Simulation summary

[LAK on r2SCAN geometries] amorphous In-Ga-Zn oxide (In:Ga:Zn = 1:4:1), O atom (bonded to 3 Ga and 1 Zn; 2.97 Å from the defect) at an O vacancy (charge 0; the missing O was bonded to 2 Ga; nearest metals Ga at 1.7 Å, Ga at 1.7 Å, Zn at 2.7 Å, Ga at 2.9 Å and Zn at 3.1 Å) (remark: such values missed their lab check; a learned potential made the glass): oxygen-17 quadrupolar coupling C_Q = -2.72 MHz
[rev-vdW-DF2] Si₃H₈ adsorbed on the CH₃-precovered Si-terminated TaSi₂(10-12) surface (7.9 CH₃/nm²), 1.53 nm² surface supercell (remark: the surface itself rearranges; the layer rearranges into a lower form than its reference; an adsorbed state may be short-lived; it may split as it lands; the layer has a lower arrangement that the search missed): Bader net charge Q_ads = 0.01 e, ΔΦ_ads = -0.02 eV, maximum harmonic vibrational wavenumber of the adsorbate = 2161 1/cm
[LDA on r2SCAN+rVV10 geometries] shorted FeCAP made of (001)-oriented Pca21 HfO₂ and (111)-oriented, titanium-terminated TiC electrodes, 8 cation layers, rock-salt TiC strained to match the film, abrupt interfaces, single domain, polarization referenced to cubic fluorite (remark: the same calculation in r2SCAN+rVV10 missed its lab check; includes any change in the interface's bonding): change in electron Schottky barrier height on polarization reversal (P away from minus toward the electrode) = 0.44 eV
[r²SCAN] amorphous In-Ga-Zn oxide (In:Ga:Zn = 1:2:1), O atom (bonded to 1 In, 2 Ga and 1 Zn; 2.70 Å from the defect) at an O vacancy holding two H (charge 0; as two H on metals; the missing O was bonded to 2 In, 1 Ga and 1 Zn; nearest metals Zn at 2.1 Å, In at 2.2 Å, Ga at 2.3 Å, In at 2.4 Å and In at 3.3 Å) (remark: such values missed their lab check; a learned potential made the glass): oxygen-17 quadrupolar coupling C_Q = -2.74 MHz, EFG asymmetry parameter η = 0.07